DFT results

According to r2SCAN ΔSCF on r2SCAN+rVV10 geometries, a C atom (in C3H5O2; bonded to 3 H and C) of reacted EtCOOH (split into C3H5O2 (on Ti) and H (on Ti)) on bare (100) face of TiN (0.86 nm⁻² coverage) (remark: not checked against measurements; other products may be lower) has an initial-state part of the C 1s shift (relative to C bonded to 3 H and C in gaseous EtCOOH, after adding the adsorbate-free surface's work function) of -0.83 eV.

According to r2SCAN ΔSCF on r2SCAN+rVV10 geometries, a C atom (in C4H9S; bonded to 3 H and C) of reacted BuSH (split into C4H9S (on Mo) and H (on Mo)) on Mo(110), with half a layer of O in threefold hollows (2×1) (coverage 0.89 per nm²) (remark: not checked against measurements; other products may be lower) has an initial-state part of the C 1s shift (relative to C bonded to 3 H and C in gaseous BuSH, after adding the adsorbate-free surface's work function) of 0.53 eV.

According to r2SCAN ΔSCF on r2SCAN+rVV10 geometries, a C atom (bonded to 3 H and C; C-C 1.50 Å; one of 3 alike) of intact adsorbed Si(OEt)4 on bare (0001)-oriented ruthenium surface (0.99 nm⁻² coverage) (remark: not checked against measurements) has an initial-state part of the C 1s shift (relative to C bonded to 3 H and C in gaseous Si(OEt)4, after adding the adsorbate-free surface's work function) of 2.05 eV.

According to r2SCAN ΔSCF, C on Al's site next to N on O's site in alpha-Al2O3 (R-3c) (charge 0, atom: C with 1 N at 1.29 Å and 2 O at 1.36 to 1.37 Å, part of the defect) (remark: such values missed their lab check) has a C 1s BE shift due to initial-state effects, relative to the C-on-Al defect at q = +1 of -2.06 eV.